First-principles data

r2SCAN gives Mg5Cu3 (P4/mmm) a NN Mg–Cu separation of 2.70 angstrom. r²SCAN+rVV10 predicts that Ba2S6ThZr (P21/c, monoclinic) has a NN Zr–S separation of 2.55 angstrom, a NN Th–S separation of 2.74 angstrom and a NN Ba–S separation of 3.16 angstrom. r²SCAN+rVV10 gives C12H16FNO4 (P-1, triclinic) a NN H–N separation of 1.05 angstrom, a NN C–H separation of 1.08 angstrom, a NN C–O separation of 1.25 angstrom and a NN C–F separation of 1.36 angstrom. r²SCAN+rVV10 predicts that C9H8MnO6 (P21, monoclinic) has a NN H–O separation of 0.98 angstrom, a NN H–C separation of 1.08 angstrom, a NN C–O separation of 1.25 angstrom, a dNN(C–C) of 1.38 angstrom and a NN Mn–O separation of 2.05 angstrom. r2SCAN predicts that GaNV2 (R3m, rhombohedral) has a NN V–N separation of 2.00 angstrom and a NN V–Ga separation of 2.68 angstrom. r2SCAN predicts that Al2B6Mg (P6/mmm, hexagonal) has a dNN(B–B) of 1.72 angstrom, a NN Al–B separation of 2.40 angstrom and a NN Mg–B separation of 2.41 angstrom. r2SCAN predicts that AgF11Ir2 (I4/mcm, tetragonal) has a NN Ir–F separation of 1.84 angstrom and a NN Ag–F separation of 2.53 angstrom. r2SCAN gives CrHf6Si2 (P-62m, hexagonal) a NN Hf–Cr separation of 2.62 angstrom and a NN Hf–Si separation of 2.78 angstrom. r2SCAN predicts that AsInNi3 (Pmmn, orthorhombic) has a NN Ni–As separation of 2.37 angstrom and a NN Ni–In separation of 2.64 angstrom. r²SCAN+rVV10 gives C12H19N3O2 (P-1, triclinic) a NN H–N separation of 1.03 angstrom, a NN C–H separation of 1.09 angstrom, a NN C–O separation of 1.22 angstrom and a NN C–N separation of 1.28 angstrom. r2SCAN predicts that Au2FePd (P4/mmm, tetragonal) has a NN Fe–Au separation of 2.73 angstrom and a NN Pd–Au separation of 2.84 angstrom. r2SCAN predicts that Hf2In3Zn3 (Pmmm, orthorhombic) has a NN Zn–In separation of 2.89 angstrom, a dNN(Zn–Zn) of 2.91 angstrom, a NN Hf–Zn separation of 2.94 angstrom and a dNN(In–In) of 2.98 angstrom. r²SCAN+rVV10 predicts that indium bismuthide (Fm-3m, cubic) has a NN In–Bi separation of 3.11 angstrom. r2SCAN gives Au2BaIn (R-3m, rhombohedral) a NN Au–In separation of 2.84 angstrom and a NN Ba–Au separation of 3.43 angstrom. r²SCAN+rVV10 predicts that AlInSb2 (I-42d, tetragonal) has a NN Al–Sb separation of 2.67 angstrom and a NN In–Sb separation of 2.82 angstrom. r2SCAN gives IrNb2Ta (Ama2, orthorhombic) a dNN(Nb–Nb) of 2.56 angstrom, a NN Ta–Nb separation of 2.57 angstrom and a NN Ta–Ir separation of 2.87 angstrom.